First-principles data

Formula  Theory  Remark  Result
In<sub>0.4375</sub>Ga<sub>0.5625</sub>P/Ge heterojunction, strained to Ge (110)  HSE06 with spin–orbit coupling  -  valence band discontinuity ΔE<sub>v</sub> (positive if higher in the first layer) -1.003 eV; calculated bandgap of the first layer 1.942 eV; calculated bandgap of the second layer 0.716 eV
β-Al<sub>1.5</sub>Ga<sub>0.5</sub>O<sub>3</sub>/β-AlIn<sub>0.25</sub>Ga<sub>0.75</sub>O<sub>3</sub> heterojunction, strained to β-AlGaO<sub>3</sub> (−201)  a dielectric-dependent hybrid with spin–orbit coupling  this method failed a lab check: barrier for holes  valence band discontinuity ΔE<sub>v</sub> (positive if higher in the first layer) -0.421 eV